Simulation summary

* post-perovskite NaCoF$_{3}$: GGA-PBEsol theoretical direct gap E$_{g}$^dir 0.35 eV
* CsTaSeF4 [Ama2]: HSE theoretical direct gap E$_{g}$^dir 2.44 eV
* orthorhombic Sc(CO$_{3}$)F [Pmma, #51]: HSE theoretical direct gap E$_{g}$^dir 5.93 eV, density 2.64 g/cm³, decomposition energy ΔE$_{d}$ (compound minus competing phases) -66 meV atom⁻¹
* Cs2RbAlF6 [Fm-3m]: HSE theoretical direct gap E$_{g}$^dir 8.90 eV
* RbAsO2 [Pbcm]: HSE theoretical direct gap E$_{g}$^dir 5.14 eV
* orthorhombic W$_{2}$B$_{2}$O$_{9}$ [Cmm2, #35]: HSE theoretical direct gap E$_{g}$^dir 4.06 eV
* Y2(CN2)3 [C2/m]: HSE theoretical direct gap E$_{g}$^dir 3.78 eV
* LiBaCl3 [Cmcm]: HSE theoretical direct gap E$_{g}$^dir 6.30 eV
* Ca2HgAsP [Cmc21]: HSE theoretical direct gap E$_{g}$^dir 1.11 eV, density 5.21 g/cm³, decomposition energy ΔE$_{d}$ (compound minus competing phases) 9 meV atom⁻¹
* rock-salt PbTe [Fm-3m]: HSE theoretical direct gap E$_{g}$^dir 1.15 eV; vs experiment: smallest direct gap 0.32 eV (rocksalt, 300 K, direct)
* rhombohedral AgAsS$_{2}$ [R-3, #148]: HSE theoretical direct gap E$_{g}$^dir 2.33 eV; vs experiment: AgAsS2 (phase not stated): smallest direct gap 2.14 eV (293 K, photoconductivity spectral maximum)
* rhombohedral BaTa$_{2}$O$_{3}$(AsO$_{4}$)$_{2}$ [R32, #155]: r²SCAN theoretical direct gap E$_{g}$^dir 3.91 eV
* rhombohedral Hg$_{3}$SiF$_{6}$ [R-3, #148]: HSE theoretical direct gap E$_{g}$^dir 3.38 eV
* CsSrCl3 [Cmcm]: HSE theoretical direct gap E$_{g}$^dir 6.80 eV
* monoclinic Zn$_{2}$Si$_{2}$O$_{3}$(PO$_{4}$)$_{2}$ [C2, #5]: r²SCAN theoretical direct gap E$_{g}$^dir 5.38 eV
* AuCrS₂ [R3̄m]: HSE theoretical direct gap E$_{g}$^dir 2.53 eV
* NaBaInAs2 [Cmc21]: HSE theoretical direct gap E$_{g}$^dir 0.84 eV, density 5.05 g/cm³, decomposition energy ΔE$_{d}$ (compound minus competing phases) -36 meV atom⁻¹
* Be2SnF6 [Cmmm]: r2SCAN+rVV10 theoretical direct gap E$_{g}$^dir 2.95 eV
* Pb2HoBiO6 [R3]: HSE (remark: 4f levels left out) theoretical direct gap E$_{g}$^dir 3.06 eV
* hexagonal SbAs [P6$_{3}$mc, #186]: r2SCAN+rVV10 theoretical direct gap E$_{g}$^dir 1.34 eV
* tetragonal KNbN$_{2}$ [I-42d, #122]: HSE theoretical direct gap E$_{g}$^dir 3.31 eV, density 3.63 g/cm³, decomposition energy ΔE$_{d}$ (compound minus competing phases) 5 meV atom⁻¹
* monoclinic P$_{2}$TeO$_{7}$ [P2$_{1}$/c, #14]: HSE theoretical direct gap E$_{g}$^dir 5.91 eV
* 3R-Lu$_{2}$CCl$_{2}$: HSE theoretical direct gap E$_{g}$^dir 1.85 eV
* Hg3Te2O4F4 [P-1]: HSE theoretical direct gap E$_{g}$^dir 4.25 eV, theoretical energy gap including spin-orbit interaction 4.22 eV, density 5.98 g/cm³, decomposition energy ΔE$_{d}$ (compound minus competing phases) -7 meV atom⁻¹